[r2SCAN + SOC] GeRuS (Pmn21, #31) (remark: The undoped crystal's own electrons and holes change the coefficient by 10 μV/K or more up to 10¹⁸ per cm³ at 600 K and up to 10¹⁹ at 900 K, and the second set's often at heavier doping and lower temperature too. Those values, of which some even have their sign reversed, hang on the gap, and on giving electrons and holes the same relaxation time. r2SCAN usually makes a gap too narrow. HSE06 gives these bands a gap of 1.34 eV): undoped electrical conductivity over relaxation time along the a axis at 600 K = 0.0075 ×10¹⁸ per Ω m s, undoped electrical conductivity over relaxation time along the a axis at 900 K = 0.16 ×10¹⁸ per Ω m s, intrinsic σ/τ along b at 600 K = 0.0056 ×10¹⁸ per Ω m s, intrinsic σ/τ along b at 900 K = 0.11 ×10¹⁸ per Ω m s, c-axis electrical conductivity per relaxation time σ/τ of the undoped material at 600 K = 0.010 ×10¹⁸ per Ω m s, c-axis electrical conductivity per relaxation time σ/τ of the undoped material at 900 K = 0.18 ×10¹⁸ per Ω m s
[r2SCAN+U] VZr11O24 (Pmm2, #25): barrier height for polarisation switching, upper bound = 57.9 meV atom⁻¹